Computed values

[r²SCAN] CaZn2Al2Ge2 (No. 164): phonon-limited resistivity at 300 K = 15.7 μΩ cm
[PBEsol] RuRh3Be16Al4 (No. 215): phonon-limited resistivity at 300 K = 17.1 μΩ cm
[r²SCAN] PmMg2Cu4Ge4 (I4/mmm): phonon-limited resistivity at 300 K = 13.6 μΩ cm
[r²SCAN] KNa2Au2 (No. 136): phonon-limited resistivity at 300 K = 20.3 μΩ cm
[r²SCAN] Heusler Ni2ZrAl: phonon-limited resistivity at 300 K = 57.6 μΩ cm
[r²SCAN] ScTi2B4C (No. 194): phonon-limited resistivity at 300 K = 10.6 μΩ cm
[r²SCAN] inverse perovskite Nd3InN: phonon-limited resistivity at 300 K = 31.9 μΩ cm
[r²SCAN] ScNbB4 (No. 71): phonon-limited resistivity at 300 K = 8.0 μΩ cm
[r²SCAN] Hg3InS4 (No. 121): phonon-limited resistivity at 300 K = 79.0 μΩ cm
[r²SCAN] CuBe3Al2 (No. 194): phonon-limited resistivity at 300 K = 12.6 μΩ cm
[r²SCAN] TbB2C2 (No. 127): phonon-limited resistivity at 300 K = 16.5 μΩ cm
[PBEsol] HoRu3B2 (No. 191): phonon-limited resistivity at 300 K = 34.6 μΩ cm